At the HSE06 on r²SCAN geometries level, the 24 In atoms in amorphous oxide with a metal composition of In:Ga:Zn = 2:3:1 (defect-free, quenched sample 8) (remark: such values missed their lab check, which had only other elements; a learned potential made the glass) shows a mean size of the quadrupole coupling C_Q of ¹¹⁵In (over all) of 212 MHz, a mean size of the quadrupole coupling C_Q of ¹¹⁵In (over the 10 bonded to 5 O) of 238 MHz and a mean size of the quadrupole coupling C_Q of ¹¹⁵In (over the 13 bonded to 6 O) of 198 MHz.
According to DFT (r2SCAN), the 7 In atoms in amorphous In-Ga-Zn oxide (In:Ga:Zn = 1:3:6) (defect-free, quenched sample 5) (remark: such values missed their lab check, which had only other elements; a learned potential made the glass) has a mean size of the quadrupole coupling C_Q of ¹¹⁵In (over all) of 205 MHz, a mean size of the quadrupole coupling C_Q of ¹¹⁵In (over the 3 bonded to 5 O) of 206 MHz and a mean size of the quadrupole coupling C_Q of ¹¹⁵In (over the 4 bonded to 6 O) of 205 MHz.
According to HSE06 on r²SCAN geometries, the 40 In atoms in amorphous In-Ga-Zn oxide (In:Ga:Zn = 5:1:3) (defect-free, quenched sample 5) (remark: such values missed their lab check, which had only other elements; a learned potential made the glass) has a mean size of the quadrupole coupling C_Q of ¹¹⁵In (over all) of 217 MHz, a mean size of the quadrupole coupling C_Q of ¹¹⁵In (over the 19 bonded to 5 O) of 255 MHz and a mean size of the quadrupole coupling C_Q of ¹¹⁵In (over the 19 bonded to 6 O) of 183 MHz.
At the HSE06 on r²SCAN geometries level, the 60 In atoms in amorphous oxide of In and Zn in the atomic ratio 5:1 (defect-free, quenched sample 5) (remark: such values missed their lab check, which had only other elements; a learned potential made the glass) shows a mean size of the quadrupole coupling C_Q of ¹¹⁵In (over all) of 214 MHz, a mean size of the quadrupole coupling C_Q of ¹¹⁵In (over the 26 bonded to 5 O) of 226 MHz and a mean size of the quadrupole coupling C_Q of ¹¹⁵In (over the 32 bonded to 6 O) of 197 MHz.
At the DFT (r2SCAN) level, the 48 In atoms in amorphous In-Ga oxide (In:Ga = 2:1) (defect-free, quenched sample 5) (remark: such values missed their lab check, which had only other elements; a learned potential made the glass) shows a mean size of the quadrupole coupling C_Q of ¹¹⁵In (over all) of 192 MHz, a mean size of the quadrupole coupling C_Q of ¹¹⁵In (over the 15 bonded to 5 O) of 183 MHz, a mean size of the quadrupole coupling C_Q of ¹¹⁵In (over the 29 bonded to 6 O) of 195 MHz and a mean size of the quadrupole coupling C_Q of ¹¹⁵In (over the 3 bonded to 7 O) of 155 MHz.
According to DFT (r2SCAN), the 24 In atoms in amorphous oxide with a metal composition of In:Ga:Zn = 2:1:3 (defect-free, quenched sample 3) (remark: such values missed their lab check, which had only other elements; a learned potential made the glass) has a mean size of the quadrupole coupling C_Q of ¹¹⁵In (over all) of 181 MHz, a mean size of the quadrupole coupling C_Q of ¹¹⁵In (over the 8 bonded to 5 O) of 159 MHz and a mean size of the quadrupole coupling C_Q of ¹¹⁵In (over the 14 bonded to 6 O) of 195 MHz.
At the HSE06 on r²SCAN geometries level, the 12 In atoms in amorphous oxide of In and Ga in the atomic ratio 1:5 (defect-free, quenched sample 4) (remark: such values missed their lab check, which had only other elements; a learned potential made the glass) shows a mean size of the quadrupole coupling C_Q of ¹¹⁵In (over all) of 187 MHz, a mean size of the quadrupole coupling C_Q of ¹¹⁵In (over the 4 bonded to 5 O) of 172 MHz and a mean size of the quadrupole coupling C_Q of ¹¹⁵In (over the 8 bonded to 6 O) of 194 MHz.
According to LAK on r²SCAN geometries, the amorphous oxide of In and Zn in the atomic ratio 1:5 (defect-free) (remark: such values missed their lab check, which had only other elements; a learned potential made the glass) has a mean size of the quadrupole coupling C_Q of ¹¹⁵In (mean over 6 quenched samples) of 181 MHz, a mean size of the quadrupole coupling C_Q of ¹¹⁵In (lowest of 6 quenched samples) of 142 MHz, a mean size of the quadrupole coupling C_Q of ¹¹⁵In (highest of 6 quenched samples) of 208 MHz and a scatter (1σ) of the mean size of the quadrupole coupling C_Q of ¹¹⁵In (over 6 quenched samples) of 23 MHz.